Computed values

r2SCAN predicts that GeO₄Ru (space group I4₁md) has a theoretical density of 6.60 g/cm3, an energy relative to competing phases of 5 meV per atom and a cohesive energy per atom of 5.09 eV per atom.
r²SCAN+rVV10 gives GaNbO₅Sb (space group P-1) a theoretical density of 5.98 g/cm3, an energy relative to competing phases of 90 meV per atom and a cohesive energy per atom of 5.54 eV per atom.
r²SCAN+rVV10 gives CO₂Ti₄ (space group R-3m) a theoretical density of 5.14 g/cm3, an energy relative to competing phases of 32 meV per atom, a cohesive energy per atom of 6.72 eV per atom and a D(E_F) of 0.36 per eV per atom.
r2SCAN gives CaSb (space group P-62m) (no spin) a theoretical density of 4.12 g/cm3, a cohesive energy per atom of 3.41 eV per atom and a D(E_F) of 0.176 per eV per atom.
r2SCAN predicts that Si₂SrV₃ (space group Cmcm) has a theoretical density of 4.40 g/cm3, an energy relative to competing phases of 341 meV per atom, a cohesive energy per atom of 4.40 eV per atom and a D(E_F) of 0.54 per eV per atom.
r2SCAN gives rock salt indium nitride (space group Fm-3m) a theoretical density of 8.48 g/cm3 and a cohesive energy per atom of 3.52 eV per atom. In the lab, InN (P63mc) shows a density of 6.88 g/cm³ and a cohesive energy of 3.86 eV per atom (heats of formation).
r2SCAN predicts that Be₂H₆Mg (space group P2₁/c) has a theoretical density of 0.99 g/cm3, an energy relative to competing phases of 12 meV per atom and a cohesive energy per atom of 2.73 eV per atom.
r2SCAN gives Ge₂La₃Nb₂ (space group Cmcm) a theoretical density of 6.69 g/cm3, an energy relative to competing phases of 136 meV per atom, a cohesive energy per atom of 5.15 eV per atom and a D(E_F) of 0.75 per eV per atom.
r2SCAN gives cobalt orthogermanate (space group I-42d) a theoretical density of 5.00 g/cm3, an energy relative to competing phases of 54 meV per atom and a cohesive energy per atom of 4.94 eV per atom.
r2SCAN predicts that FeNi9Al2 (space group P-3m1) has a theoretical density of 8.08 g/cm3, an energy relative to competing phases of 5 meV per atom, a cohesive energy per atom of 4.80 eV per atom and a D(E_F) of 0.45 per eV per atom.
r²SCAN+rVV10 predicts that Ga₃InSe₆ (space group Pc) has a theoretical density of 5.13 g/cm3, an energy relative to competing phases of 11 meV per atom and a cohesive energy per atom of 3.48 eV per atom.
r²SCAN+rVV10 gives Bi₆Br₆NiO₁₂Sr₅ (space group Amm2) a theoretical density of 6.59 g/cm3 and a cohesive energy per atom of 4.43 eV per atom.
r²SCAN+rVV10 predicts that ZnSbCl7 (space group P21) has a theoretical density of 3.09 g/cm3, an energy relative to competing phases of 42 meV per atom and a cohesive energy per atom of 2.56 eV per atom.
r2SCAN gives CuHgPu (space group Imma) a theoretical density of 13.79 g/cm3, an energy relative to competing phases of 68 meV per atom, a cohesive energy per atom of 2.72 eV per atom and a D(E_F) of 0.83 per eV per atom.
r²SCAN+U gives α-Fe2O3 (space group R-3c) a theoretical density of 5.23 g/cm3 and an energy relative to competing phases of -107 meV per atom. In the lab, it shows a density of 5.26 g/cm³ (α (hematite)).
r2SCAN predicts that N₄Nb₂Ni (space group P-1) has a theoretical density of 6.05 g/cm3, an energy relative to competing phases of 207 meV per atom and a cohesive energy per atom of 5.85 eV per atom.
r2SCAN gives Ba₃GaN₅W (space group C2/m) (no spin) a theoretical density of 6.59 g/cm3 and a cohesive energy per atom of 5.04 eV per atom.
r2SCAN predicts that B₆Co₆CrMn₄V (space group Amm2) has a theoretical density of 7.33 g/cm3, an energy relative to competing phases of 33 meV per atom, a cohesive energy per atom of 5.18 eV per atom and a D(E_F) of 0.50 per eV per atom.
r2SCAN gives As₈Ga₆GeHg (space group F-43m) a theoretical density of 5.68 g/cm3, an energy relative to competing phases of 61 meV per atom, a cohesive energy per atom of 3.06 eV per atom and a D(E_F) of 0.06 per eV per atom.
r²SCAN+rVV10 predicts that AlLiTe₄Zn₂ (space group I-42m) has a theoretical density of 4.88 g/cm3, an energy relative to competing phases of 8 meV per atom and a cohesive energy per atom of 3.02 eV per atom.
r2SCAN predicts that AlFeTe₄Ti (space group P3m1) has a theoretical density of 5.07 g/cm3, an energy relative to competing phases of 133 meV per atom, a cohesive energy per atom of 3.59 eV per atom and a D(E_F) of 0.36 per eV per atom.
r²SCAN+U+rVV10 gives MoO₇W₂ (space group P2₁/c) a theoretical density of 8.16 g/cm3 and an energy relative to competing phases of 79 meV per atom.
r²SCAN+rVV10 predicts that In3SbS4 (space group Pnma) has a theoretical density of 4.80 g/cm3, an energy relative to competing phases of 59 meV per atom and a cohesive energy per atom of 3.49 eV per atom.
r2SCAN predicts that Cr₄PrSi₄Y (space group P4/mmm) has a theoretical density of 5.19 g/cm3 and a D(E_F) of 0.427 per eV per atom.
r2SCAN gives MnTi₂W₁₃ (space group R-3m) a theoretical density of 16.89 g/cm3, an energy relative to competing phases of 54 meV per atom, a cohesive energy per atom of 7.27 eV per atom and a D(E_F) of 0.46 per eV per atom.
r²SCAN+rVV10 predicts that hafnium oxynitrate (space group Pnma) has a theoretical density of 4.23 g/cm3, an energy relative to competing phases of 20 meV per atom and a cohesive energy per atom of 4.93 eV per atom.
r2SCAN gives AlMnSi₂ (space group P2₁/m) a theoretical density of 3.71 g/cm3, an energy relative to competing phases of 59 meV per atom, a cohesive energy per atom of 4.22 eV per atom and a D(E_F) of 0.24 per eV per atom.
r²SCAN+rVV10 gives MnS₂Sn (space group Pmn2₁) a theoretical density of 4.29 g/cm3, an energy relative to competing phases of 28 meV per atom and a cohesive energy per atom of 4.05 eV per atom.
r2SCAN gives Ba₃O₄ (space group P6₃/mmc) a theoretical density of 4.89 g/cm3, an energy relative to competing phases of 81 meV per atom and a cohesive energy per atom of 4.89 eV per atom.
r2SCAN predicts that CoKO₂ (space group I-42d) has a theoretical density of 3.70 g/cm3, an energy relative to competing phases of 22 meV per atom and a cohesive energy per atom of 4.27 eV per atom. Measurements on CoKO2 (tetragonal, P4/nmm) find a density of 3.65 g/cm³ (powder, directly measured, not X-ray density).
r²SCAN+rVV10 gives NbPd3Te3 (space group P21/m) a theoretical density of 8.73 g/cm3, an energy relative to competing phases of 39 meV per atom, a cohesive energy per atom of 4.37 eV per atom and a D(E_F) of 0.42 per eV per atom.
r2SCAN gives ZrFe5Ge (space group P4/nmm) a theoretical density of 7.53 g/cm3, an energy relative to competing phases of 52 meV per atom, a cohesive energy per atom of 4.91 eV per atom and a D(E_F) of 0.69 per eV per atom.